{"formula": "Pd2Cu", "sg": "Immm, No. 71", "xc": "r2SCAN meta-GGA", "Cu d-band centre (occupied states only) [eV]": -2.01}
{"formula": "Zr3Cu4Si4", "sg": "Immm, No. 71", "xc": "r2SCAN meta-GGA", "Cu d-band centre (occupied states only) [eV]": -4.22}